{"formula": "3C-carborundum", "sg": "F4̄3m, #216", "case": "substitutional H on the C site (H_{C}), neutral, 1 unpaired electron, H relaxed off the site, 1e20 defects/cm³", "xc": "HSE06 (partly with r²SCAN force constants) + T-matrix and Boltzmann transport", "remark": "the same calculation in r2SCAN missed its lab check; leaves out scattering by the defect's spin or reorientation; from a small supercell, whose images affect the defect strongly", "mean phonon-defect scattering rate from the force-constant change alone (2 THz) [ns⁻¹]": 1.5, "mean phonon-defect scattering rate from the force-constant change alone (3 THz) [ns⁻¹]": 41, "mean phonon-defect scattering rate from the force-constant change alone (4 THz) [ns⁻¹]": 140, "mean phonon-defect scattering rate from the force-constant change alone (6 THz) [ns⁻¹]": 190, "mean phonon-defect scattering rate from the force-constant change alone (8 THz) [ns⁻¹]": 190, "mean phonon-defect scattering rate from the force-constant change alone (12 THz) [ns⁻¹]": 120}